Calculated properties

We ran DFT (LDA) on the neutral Pd<sub>Ga</sub> defect in cubic Ga<sub>2</sub>PdLi (space group Fm-3m) (32-atom cell) and found that its density of states within about 0.4 eV of the Fermi energy is 0.274 states/eV per atom.
We ran DFT-PBEsol on TaMoCN (space group P-6m2) and found that its density of states within about 0.4 eV of the Fermi energy is 0.492 states/eV per atom.